With hybrid DFT (HSE06), we obtain for zirconium at the hafnium position paired with fluorine at the oxygen position (Zr_{Hf}–F_{O}) in monoclinic hafnium(IV) oxide (P21/c) (charge 0, spin 1/2, on the O site with 3 Hf at a mean 2.08 Å, about C1 symmetry, nucleus: Zr with 6 O at 2.13 to 2.27 Å and 1 F at 2.22 Å, part of the defect and with the most spin) (remark: hardly checked against measurements for such a metal; much of the isotropic part may be the PAW potential's error; the isotropic part is numerically unsure by about 3 MHz; the orbital term is left out, and may be large; the isotropic part lacks core polarization) a zirconium-91 principal hyperfine coupling (smallest in magnitude) of 74.3 MHz, a zirconium-91 principal hyperfine coupling (intermediate in magnitude) of 112 MHz and a ⁹¹Zr hyperfine interaction tensor eigenvalue of greatest magnitude of 138 MHz.
With hybrid DFT (HSE06), we obtain for interstitial hydrogen paired with magnesium at the hafnium position (H_{i}–Mg_{Hf}) in ordered Hf0.5Zr0.5O2 (Pc) (polar orthorhombic phase, Hf and Zr in alternate (001) planes, charge 0, spin 1/2, about C1 symmetry, nucleus: Zr with 7 O at 2.02 to 2.28 Å, 2.27 Å from the atom with the most spin) (remark: this charge is never the stable one; the isotropic part is numerically unsure by about 3 MHz; the isotropic part lacks core polarization) a zirconium-91 principal hyperfine coupling (smallest in magnitude) of 8.41 MHz, a zirconium-91 principal hyperfine coupling (intermediate in magnitude) of 8.56 MHz and a ⁹¹Zr hyperfine interaction tensor eigenvalue of greatest magnitude of 9.19 MHz.
With hybrid DFT (HSE06), we obtain for a native oxygen interstitial paired with hafnium at the zirconium position (O_{i}–Hf_{Zr}) in monoclinic zirconium(IV) oxide (P21/c) (charge -1, spin 1/2, about C1 symmetry, nucleus: Zr with 8 O at 2.06 to 2.37 Å, 2.35 Å from the atom with the most spin) (remark: this charge is never the stable one; the isotropic part is numerically unsure by about 3 MHz; the isotropic part lacks core polarization) a zirconium-91 principal hyperfine coupling (smallest in magnitude) of 3.54 MHz, a zirconium-91 principal hyperfine coupling (intermediate in magnitude) of 4.53 MHz and a ⁹¹Zr hyperfine interaction tensor eigenvalue of greatest magnitude of 4.86 MHz.